Computed values

formula & system & method & remark & result \\
\hline
bare Ir(111) surface & Si atom (bonded to 2 H and 2 N) of intact adsorbed SiH2(NEt2)2, coverage 0.63 per nm² & r2SCAN ΔSCF on r2SCAN+rVV10 geometries & not checked against measurements; at best metastable, as a reacted form is lower & initial-state part of the Si 2p3/2 shift (relative to Si bonded to 2 H and 2 N in gaseous SiH2(NEt2)2, after adding the adsorbate-free surface's work function) 1.93 eV \\
clean (0001) surface of hexagonal La2O3 & Si atom (in SiH3; bonded to 3 H, and to 2 La of the surface) of reacted Si2H6 (split into SiH3 (on O) and SiH3 (on La)), coverage 0.83 per nm² & r2SCAN ΔSCF on r2SCAN+rVV10 geometries & not checked against measurements; other products may be lower & initial-state contribution to the Si 2p3/2 core-level shift relative to Si bonded to 3 H and Si in gas-phase Si2H6 -1.23 eV \\
clean, distorted cubic TaN(100) surface & Si atom (bonded to O and 3 C) of intact adsorbed SiMe3(OMe), coverage 0.65 per nm² & r2SCAN ΔSCF on r2SCAN+rVV10 geometries & not checked against measurements; the thin slab distorts; the surface is metastable, as it has a lower form; the slab is probably too thin, so it may be 0.4 eV off; at best metastable, as a reacted form is lower & initial-state part of the Si 2p3/2 shift (relative to Si bonded to O and 3 C in gaseous SiMe3(OMe), after adding the adsorbate-free surface's work function) 1.62 eV \\
silanol-terminated SiO2 (α-cristobalite, (101) face) with 4.9 single ≡Si–OH sites per nm² & Si atom (in C8H24GeO2SbSi2; bonded to 3 C and Sb; one of 2 alike) of the adsorbed product of the step O-Ge(OMe)3* + Sb(SiMe3)3 → O-Ge(OMe)2(Sb(SiMe3)2)* + SiMe3(OMe) (earlier: Ge(OMe)4 binds at O-H and loses OMe as MeOH), coverage 0.61 per nm² & r2SCAN ΔSCF on r2SCAN+rVV10 geometries & not checked against measurements; the product may have lower forms & initial-state part of the Si 2p3/2 shift (relative to Si bonded to 3 C and Sb in gaseous Sb(SiMe3)3) 1.02 eV \\